DFT results

According to DFT-r2SCAN, Sr7Sc6TiO18 (R-3, No. 148) has a modulus of elasticity in shear of 52 GPa and a Young's modulus of elasticity of 137 GPa.

At the DFT-HSE06 level, Si2O3NH (P21, No. 4) shows a theoretical smallest valence-to-conduction band separation at the same k-point of 6.59 eV.

According to DFT-r2SCAN, a (001)-oriented MnAl3N4 surface (Pm, No. 6) has a surface energy of 1.91 J/m².

At the DFT-r2SCAN level, La2Mo2O9 (P1) shows a formation energy from the elements of -2.88 eV per atom.